Within r2SCAN + T-matrix and Boltzmann transport, Ru on Ga's site in wurtzite GaN in P63mc (charge +1, no free-carrier scattering, 1e20 defects/cm³, averaged over directions) (remark: this method missed its lab check on dopants that give free carriers; the defect's scattering is probably a little low) is found to have a κ_ph at 300 K for a 20 nm phonon-boundary scattering length of 17.2 W/m-K, a κ_ph at 300 K for a 100 nm phonon-boundary scattering length of 39.3 W/m-K and a κ_ph at 300 K for a 1000 nm phonon-boundary scattering length of 78.9 W/m-K. Within HSE06 (partly with r2SCAN force constants) + T-matrix and Boltzmann transport, a Cu interstitial in 4H-silicon carbide in #186 (4H phase, 1 × 10^20 cm^-3 of defects with charge +1, ignoring scattering by free carriers, mean over crystal directions) (remark: the same calculation in r2SCAN missed its lab check on dopants that give free carriers; the defect's scattering is probably a little low; from a small supercell, whose images affect the defect strongly) is found to have a κ_ph at 300 K for a 20 nm phonon-boundary scattering length of 25.9 W/m-K, a κ_ph at 300 K for a 100 nm phonon-boundary scattering length of 55.8 W/m-K and a κ_ph at 300 K for a 1000 nm phonon-boundary scattering length of 95.0 W/m-K. Ge substituting for Al in AlN (aluminum nitride) (charge state +1, free-carrier scattering neglected, defect concentration 1 × 10²⁰ cm⁻³, directionally averaged) was studied in r2SCAN + T-matrix and Boltzmann transport (remark: this method missed its lab check on dopants that give free carriers; the defect's scattering is probably a little low), where its κ_ph at 300 K for a 20 nm phonon-boundary scattering length equals 30.8 W/m-K, its κ_ph at 300 K for a 100 nm phonon-boundary scattering length equals 67.5 W/m-K and its κ_ph at 300 K for a 1000 nm phonon-boundary scattering length equals 119 W/m-K. Within PBEsol (partly with r2SCAN force constants) + T-matrix and Boltzmann transport, substitutional H in diamond (carbon) (q = +1, H relaxed off-site, no electron–phonon scattering) (remark: the same calculation in r2SCAN missed its lab check on dopants that give free carriers; from a small supercell, whose images affect the defect strongly) is found to have a phononic thermal conductivity at 300 K with 1 × 10¹⁷ defects per cubic centimeter of 2300 W/m-K, a lattice thermal conductivity at 300 K for a defect concentration of 1 × 10¹⁸ cm⁻³ of 2190 W/m-K, a 300 K lattice thermal conductivity at a defect density of 1E19 cm-3 of 1590 W/m-K, a lattice heat conductivity for 1 × 10²⁰ defects per cubic centimetre at 300 K of 679 W/m-K and a lattice thermal conductivity (LTC) with 1 × 10^21 defects/cm^3 at T = 300 K of 237 W/m-K. As substituting for B in BN (boron nitride) in #216 (neutral point defects, number density 1·10²⁰ cm⁻³) was studied in r2SCAN + T-matrix and Boltzmann transport (remark: this method missed its lab check), where its κ_ph at 300 K for a 20 nm phonon-boundary scattering length equals 49.2 W/m-K, its κ_ph at 300 K for a 100 nm phonon-boundary scattering length equals 101 W/m-K and its κ_ph at 300 K for a 1000 nm phonon-boundary scattering length equals 154 W/m-K. Fe on Ga's site in alpha-Ga2O3 in R-3c (neutral, 5 unpaired electrons, 1e20 defects/cm³, averaged over directions) was studied in r2SCAN + T-matrix and Boltzmann transport (remark: this method missed its lab check; leaves out scattering by the defect's spin or reorientation), where its lattice thermal conductivity at 300 K with defect scattering from the mass difference only equals 16.3 W/m-K and its LTC at 300 K with the defect modelled solely by changes in interatomic force constants equals 16.3 W/m-K. Fe substituting for Al in corundum (alumina) (isotropic average, defect density 1e20 cm-3, +2 charge state, 3 unpaired spins, electron-phonon scattering not included) was studied in PBEsol (partly with r2SCAN force constants) + T-matrix and Boltzmann transport (remark: the same calculation in r2SCAN missed its lab check on dopants that give free carriers; leaves out scattering by the defect's spin or reorientation), where its lattice thermal conductivity at 300 K with defect scattering from the mass difference only equals 33.7 W/m-K. Within r2SCAN + T-matrix and Boltzmann transport, a vacancy on In's site in bixbyite In2O3 in Ia-3 (S6-symmetric In site, charge -3, no free-carrier scattering) (remark: this method missed its lab check on dopants that give free carriers; the defect's scattering is probably a little low; rough, as it's largely extrapolated to long waves; a lower structure may have been missed; this charge state may not be the stable one) is found to have a lattice thermal conductivity (LTC) with 1 × 10^21 defects/cm^3 at T = 300 K of 4.25 W/m-K. Er substituting for Si in β-silicon nitride (charge state -1, free-carrier scattering neglected, defect concentration 1 × 10²⁰ cm⁻³, directionally averaged) was studied in PBEsol (partly with r2SCAN force constants) + T-matrix and Boltzmann transport (remark: the same calculation in r2SCAN missed its lab check on dopants that give free carriers; the defect's scattering is probably a little low; this method makes the pure crystal's conductivity far too high), where its κ_ph at 300 K for a 20 nm phonon-boundary scattering length equals 14.8 W/m-K, its κ_ph at 300 K for a 100 nm phonon-boundary scattering length equals 23.8 W/m-K and its κ_ph at 300 K for a 1000 nm phonon-boundary scattering length equals 31.1 W/m-K. Within PBEsol (partly with r2SCAN force constants) + T-matrix and Boltzmann transport, Te substituting for P in InP (indium phosphide) (q = +1, defect density 1×10²⁰ cm⁻³, without phonon-carrier scattering) (remark: the same calculation in r2SCAN missed its lab check on dopants that give free carriers; the defect's scattering is probably a little low) is found to have a κ_ph at 300 K for a 20 nm phonon-boundary scattering length of 3.64 W/m-K, a κ_ph at 300 K for a 100 nm phonon-boundary scattering length of 7.64 W/m-K and a κ_ph at 300 K for a 1000 nm phonon-boundary scattering length of 13.7 W/m-K. Within r2SCAN + T-matrix and Boltzmann transport, C substituting for B in cubic boron phosphide (q = +1, defect density 1×10²⁰ cm⁻³, without phonon-carrier scattering) (remark: this method missed its lab check on dopants that give free carriers) is found to have a lattice thermal conductivity at 300 K with defect scattering from the mass difference only of 472 W/m-K and a LTC at 300 K with the defect modelled solely by changes in interatomic force constants of 448 W/m-K. H substituting for O in m-hafnium oxide (orientation average for 1×10²⁰ defects per cm³ of charge +1 on 3-coordinated O sites, excluding phonon scattering by free carriers) was studied in PBEsol (partly with r2SCAN force constants) + T-matrix and Boltzmann transport (remark: the same calculation in r2SCAN missed its lab check on dopants that give free carriers; the defect's scattering is probably a little low; the host's anharmonic force constants fit less well than usual), where its κ_ph at 300 K for a 20 nm phonon-boundary scattering length equals 5.05 W/m-K, its κ_ph at 300 K for a 100 nm phonon-boundary scattering length equals 7.84 W/m-K and its κ_ph at 300 K for a 1000 nm phonon-boundary scattering length equals 10.9 W/m-K. Within r2SCAN + T-matrix and Boltzmann transport, Mn substituting for Mg in MgO (magnesium oxide) (neutral charge state, spin moment 5 μ_B, defect density 1×10²⁰ cm⁻³) (remark: this method missed its lab check; leaves out scattering by the defect's spin or reorientation) is found to have a lattice thermal conductivity at 300 K with defect scattering from the mass difference only of 47.0 W/m-K and a LTC at 300 K with the defect modelled solely by changes in interatomic force constants of 51.8 W/m-K. Within PBEsol (partly with r2SCAN force constants) + T-matrix and Boltzmann transport, Be on Al's site in zinc-blende AlAs in F-43m (charge -1, no free-carrier scattering, 1e20 defects/cm³) (remark: the same calculation in r2SCAN missed its lab check on dopants that give free carriers; the defect's scattering is probably a little low) is found to have a κ_ph at 300 K for a 20 nm phonon-boundary scattering length of 7.34 W/m-K, a κ_ph at 300 K for a 100 nm phonon-boundary scattering length of 17.7 W/m-K and a κ_ph at 300 K for a 1000 nm phonon-boundary scattering length of 37.6 W/m-K. Within PBEsol (partly with r2SCAN force constants) + T-matrix and Boltzmann transport, Te substituting for As in GaAs (gallium arsenide) (q = +1, defect density 1×10²⁰ cm⁻³, without phonon-carrier scattering) (remark: the same calculation in r2SCAN missed its lab check on dopants that give free carriers; the defect's scattering is probably a little low) is found to have a κ_ph at 300 K for a 20 nm phonon-boundary scattering length of 5.38 W/m-K, a κ_ph at 300 K for a 100 nm phonon-boundary scattering length of 10.8 W/m-K and a κ_ph at 300 K for a 1000 nm phonon-boundary scattering length of 19.2 W/m-K. Within r2SCAN + T-matrix and Boltzmann transport, Si substituting for Zn in ZnO (zinc oxide) (charge state +2, free-carrier scattering neglected, defect concentration 1 × 10²⁰ cm⁻³, directionally averaged) (remark: this method missed its lab check on dopants that give free carriers) is found to have a lattice thermal conductivity at 300 K with defect scattering from the mass difference only of 44.5 W/m-K. B on Be's site in wurtzite BeO in P63mc (charge -1, B relaxed off the site, no free-carrier scattering, 1e20 defects/cm³, averaged over directions) was studied in HSE06 (partly with r2SCAN force constants) + T-matrix and Boltzmann transport (remark: the same calculation in r2SCAN missed its lab check on dopants that give free carriers; the defect's scattering is probably a little low), where its κ_ph at 300 K for a 20 nm phonon-boundary scattering length equals 40.3 W/m-K, its κ_ph at 300 K for a 100 nm phonon-boundary scattering length equals 77.2 W/m-K and its κ_ph at 300 K for a 1000 nm phonon-boundary scattering length equals 113 W/m-K. Ge substituting for Ga in GaP (gallium phosphide) (q = +1, defect density 1×10²⁰ cm⁻³, without phonon-carrier scattering) was studied in r2SCAN + T-matrix and Boltzmann transport (remark: this method missed its lab check on dopants that give free carriers; the defect's scattering is probably a little low), where its κ_ph at 300 K for a 20 nm phonon-boundary scattering length equals 7.71 W/m-K, its κ_ph at 300 K for a 100 nm phonon-boundary scattering length equals 20.9 W/m-K and its κ_ph at 300 K for a 1000 nm phonon-boundary scattering length equals 54.1 W/m-K.